DFT results

When a neutral Mg vacancy in Mg3Y3RhAgCu (P3) (27-atom cell) is calculated with PBEsol, the average DOS within approximately ±0.4 eV of the Fermi level is 0.752 states/eV per atom. We ran r2SCAN on an Ag-for-Au substitution (AgAu) in Ba5Au2Ga (Fmmm) (sublattice concentration 1/8) and found that its average DOS within approximately ±0.4 eV of the Fermi level is 0.976 states/eV per atom. We ran r2SCAN on HfNbNiGe2 (C2/m) and found that its average DOS within approximately ±0.4 eV of the Fermi level is 0.475 states/eV per atom. When Sc substituting for Mo in WC-type MoN (P-6m2) (5.56% Sc) is calculated with r2SCAN+SOC, the average DOS within approximately ±0.4 eV of the Fermi level is 0.515 states/eV per atom. We ran vdW-DF-cx on SrMg11Pt (P-1) and found that its average DOS within approximately ±0.4 eV of the Fermi level is 0.486 states/eV per atom. When BaTeSe2 (P4mm) is calculated with r2SCAN (remark: doubtful: the k-mesh, or the interpolation on it, may be too coarse), the average DOS within approximately ±0.4 eV of the Fermi level is 0.111 states/eV per atom. When a neutral Ca-on-Zn antisite in SrCaNiZn (R3m) (28-atom cell) is calculated with PBEsol, the average DOS within approximately ±0.4 eV of the Fermi level is 0.685 states/eV per atom. When a Ga-for-Al substitution (GaAl) (next to 4 Al and 8 Pt) in Pt4CuAl3 (C2/m) (sublattice concentration 1/12) is calculated with PBEsol, the average DOS within approximately ±0.4 eV of the Fermi level is 0.231 states/eV per atom.